DFT results

Formula; Case; Method; Remark; Result
gaseous MoO2(OH); name: hydroxodioxomolybdenum; ωB97M-V//ωB97X-D3(BJ); -; "energy of the relaxed cation relative to the cation at the neutral geometry -0.32 eV; negative-ion energy change on relaxing from the neutral's geometry -0.21 eV"
antiferrodistortive STO; Sr-site vacancy, charge -1, spin 1/2, about C1 symmetry, nucleus: Sr with 12 O at 2.63 to 2.88 Å, 2.78 Å from the atom with the most spin; DD-PBE0 on HSE06 geometries; "this charge is never the stable one; some of the distortion may be the host's own"; "nuclear quadrupole coupling constant of ⁸⁷Sr 4.91 MHz; spin density integrated over the atom's Voronoi cell -0.003 electrons"
reaction H3PO4 + Si(OH)3(OBF2) → P(O)(OH)2(OBF2) + Si(OH)4 in aqueous solution; 1 M undissociated species in pure water, implicit solvent only; LC-ωPBE-D3(BJ)/SMD//B3LYP-D4; checked against only a few measurements; reaction free energy at 25 °C 18.6 kJ/mol
MeCp adlayer on the Pt(111) surface; simulation cell of 1.69 nm² in the surface plane; r2SCAN+rVV10//rev-vdW-DF2; not checked against measurements; "average formation energy per adsorbate at a coverage of 0.6 nm⁻², relative to gas-phase CH4 and H2 4.70 eV; average formation energy per adsorbate at a coverage of 1.2 nm⁻², relative to gas-phase CH4 and H2 4.86 eV; average formation energy per adsorbate at a coverage of 1.8 nm⁻², relative to gas-phase CH4 and H2 4.91 eV; average formation energy per adsorbate at a coverage of 2.4 nm⁻², relative to gas-phase CH4 and H2 5.02 eV; average formation energy per adsorbate at a coverage of 3.0 nm⁻², relative to gas-phase CH4 and H2 5.58 eV; average formation energy per adsorbate at a coverage of 4.1 nm⁻², relative to gas-phase CH4 and H2 6.39 eV"
gas-phase reaction InF3(OH2) → InF3 + H2O; -; a collision-limit estimate on ωB97M(2)//PBE0-D3(BJ); not checked against measurements; "log10(k∞,max/s⁻¹) at 200 °C 5.8; log10(k∞,max/s⁻¹) at 300 °C 7.6; log10(k∞,max/s⁻¹) at 400 °C 8.9"
gaseous (CH3)2NNH2; -; PBE0-D3(BJ); -; "dipole moment μ 1.53 D; HOMO energy level -6.44 eV; calculated E_LUMO − E_HOMO 6.20 eV; zero-point energy 287.3 kJ/mol; standard entropy S° at 298 K 300 J/(mol K)"
dried a-SiO2 with strained, exposed Si atoms and 1.4 free OH groups per nm²; O atom (bonded to H and C) of intact adsorbed HCOOH, surface coverage 0.69 nm⁻²; PBEsol ΔSCF on r2SCAN+rVV10 geometries; "its lab check passed, but had no case like this; one small patch, and a learned potential made the glass; the surface is metastable, as it has a lower form; at best metastable, as a reacted form is lower; less sure, as electrons probably drifted into a level that the hole pulls down"; "O 1s core-level binding energy (CLBE, from the surface's pre-adsorption vacuum level, aligned to one measured peak) 542.48 eV; XPS chemical shift of O 1s from the substrate component 4.30 eV"
nitrogen substituting for oxygen in amorphous indium gallium zinc oxide (In:Ga:Zn = 1:3:2); Fermi energy at the conduction band edge, ½N2 and ½O2 reference states, O site formerly bound to Ga (1.84 Å), Zn (1.88 Å), In (2.22 Å); DD-PBE0; "a learned potential made the glass; not checked against measurements, and a related check on crystals missed; one site in one model"; "E^f (q = +1) 6.76 eV; E^f (q = -1) 2.65 eV"